HSE06 run on Cs2H2SiP4O14 [P-1], (100) surface, ending in HO2 over O, CsO3, Cs, 2 P, P, P and 4 O, from the bulk band edges finished: electron affinity = 1.06 eV
r²SCAN run on UOSe [P4/nmm], (103)-oriented surface, Se termination above U finished: tensile surface stress averaged over directions = 1.2 N/m